## BN [F4̄3m, no. 216], fluorine substitutional on nitrogen (F_N), q = +2, n_def = 1 × 10²⁰ cm⁻³, no scattering by free carriers
PBEsol (partly with r²SCAN force constants) + T-matrix and Boltzmann transport results
remark: the same calculation in r2SCAN missed its lab check on dopants that give free carriers; the defect's scattering is probably a little low
lattice thermal conductivity at 200 K: 734 W/(m K)
lattice thermal conductivity at 400 K: 365 W/(m K)
lattice thermal conductivity at 600 K: 291 W/(m K)

## isolated neutral Cs–Tl atom pair, lowest-energy state found, with respect to the isolated atoms
scalar-relativistic MP2 results
remark: not checked against measurements
interaction energy (1 Å apart): 386.9 eV
interaction energy (1.1 Å apart): 250.5 eV

## clean Pt(111) surface, one impact of a neutral 4 eV Xe atom, incident angle 45° (0° = normal), undeflected path 1.40 Å from one Pt and 1.12 Å from a second, both in the topmost layer, sample at 0 K, frame with the highest force on the projectile
PBEsol on r²SCAN geometries results
remark: not checked against measurements; one trajectory, not a mean
potential energy (relative to the slab at rest and the projectile far away): 1.11 eV

## the gas-phase reaction MoO2Br2 + cyclo[OSiH2OSiH2OSiH2OSiH2] → MoO2(OSiH2OSiH2OSiH2OSiH2Br)Br, second reactant: a molecular model of a siloxane ring of four Si; surface modeled: silica
transition-state theory with Eckart tunneling on PW6B95-D3(BJ)//ωB97X-D3(BJ) results
remark: not checked against measurements
log10 of the rate constant in cm³ molecule⁻¹ s⁻¹ (100 °C, high-pressure limit): -28.7
log10 of the rate constant in cm³ molecule⁻¹ s⁻¹ (200 °C, high-pressure limit): -26.1
log10 of the rate constant in cm³ molecule⁻¹ s⁻¹ (300 °C, high-pressure limit): -24.3
log10 of the rate constant in cm³ molecule⁻¹ s⁻¹ (400 °C, high-pressure limit): -23.1